At the r2SCAN level, interstitial Co in Hf2Se (space group P63/mmc) shows a Co binding energy (one added atom) of -1.28 eV, a ΔV on adding one Co atom of 17.1 Å3 and a difference in total cell magnetic moment (with minus without one interstitial Co atom) of 0.00 Bohr magnetons.

At the r2SCAN level, the Co_i defect in Zr2GaC MAX phase (remark: with the framework broken) shows a Co binding energy (one added atom) of 0.01 eV.

At the r2SCAN level, the Co_i defect in zirconium nitride Zr4N3 (space group C2/m) shows a Co binding energy (one added atom) of -1.86 eV, a ΔV on adding one Co atom of 10.8 Å3 and a difference in total cell magnetic moment (with minus without one interstitial Co atom) of 0.00 Bohr magnetons.

At the r2SCAN level, interstitial Co in CaAl2O4 (space group P21/c) shows a Co binding energy (one added atom) of -4.15 eV, a ΔV on adding one Co atom of 3.6 Å3 and a difference in total cell magnetic moment (with minus without one interstitial Co atom) of 1 Bohr magnetons.

According to r2SCAN, the Co_i defect in zirconium nitride Zr4N (space group Cmce) has a Co binding energy (one added atom) of -1.00 eV, a ΔV on adding one Co atom of 14.0 Å3 and a difference in total cell magnetic moment (with minus without one interstitial Co atom) of 1.23 Bohr magnetons.

According to r2SCAN, the Co_i defect in tantalum aluminum carbide Ta5Al3C (space group P63/mcm) has a Co binding energy (one added atom) of -2.54 eV, a ΔV on adding one Co atom of 13.5 Å3 and a difference in total cell magnetic moment (with minus without one interstitial Co atom) of 0.00 Bohr magnetons.

At the r2SCAN level, the Co_i defect in hafnium titanium nitride Hf2TiN (space group Immm) shows a Co binding energy (one added atom) of -2.10 eV, a ΔV on adding one Co atom of 12.0 Å3 and a difference in total cell magnetic moment (with minus without one interstitial Co atom) of 0.00 Bohr magnetons.

At the r2SCAN+U level, the Co_i defect in barium iron uranium oxide Ba2FeUO6 (space group Fm-3m) (remark: with the framework broken) shows a Co binding energy (one added atom) of -3.63 eV.

At the r2SCAN level, the Co_i defect in strontium magnesium silicide Sr3Mg4Si4 (space group Immm) shows a Co binding energy (one added atom) of -1.75 eV, a ΔV on adding one Co atom of 18.7 Å3 and a difference in total cell magnetic moment (with minus without one interstitial Co atom) of 0.68 Bohr magnetons.

At the r2SCAN level, the Co_i defect in alpha-diplatinum silicide shows a Co binding energy (one added atom) of -1.47 eV, a ΔV on adding one Co atom of 6.0 Å3 and a difference in total cell magnetic moment (with minus without one interstitial Co atom) of 1.54 Bohr magnetons.

At the PBEsol level, interstitial Co in V3SiC2 (space group P63/mmc) shows a Co binding energy (one added atom) of -0.73 eV, a ΔV on adding one Co atom of 10.2 Å3 and a difference in total cell magnetic moment (with minus without one interstitial Co atom) of 0.00 Bohr magnetons.

At the r2SCAN+rVV10 level, the Co_i defect in magnesium mercury telluride MgHg2Te3 (space group Cc) shows a Co binding energy (one added atom) of -2.32 eV, a ΔV on adding one Co atom of 21.2 Å3 and a difference in total cell magnetic moment (with minus without one interstitial Co atom) of 2.06 Bohr magnetons.

At the r2SCAN level, interstitial Co in Ti3GaC (space group Cmcm) shows a Co binding energy (one added atom) of -2.36 eV, a ΔV on adding one Co atom of 11.7 Å3 and a difference in total cell magnetic moment (with minus without one interstitial Co atom) of 0.00 Bohr magnetons.

At the r2SCAN level, the Co_i defect in Sr-Pr-Sn compound SrPr4Sn15 (space group P4/mmm) (remark: 4f moments left out) shows a Co binding energy (one added atom) of -0.57 eV, a ΔV on adding one Co atom of 13.5 Å3 and a difference in total cell magnetic moment (with minus without one interstitial Co atom) of 1.15 Bohr magnetons.

At the r2SCAN level, the Co_i defect in Sc-Hf compound ScHf5 (space group P-62m) shows a Co binding energy (one added atom) of -1.31 eV, a ΔV on adding one Co atom of 11.7 Å3 and a difference in total cell magnetic moment (with minus without one interstitial Co atom) of 0.00 Bohr magnetons.

At the PBEsol level, interstitial Co in Ti4N5 (space group I4/m) shows a Co binding energy (one added atom) of 0.61 eV, a ΔV on adding one Co atom of 0.5 Å3 and a difference in total cell magnetic moment (with minus without one interstitial Co atom) of 1.21 Bohr magnetons.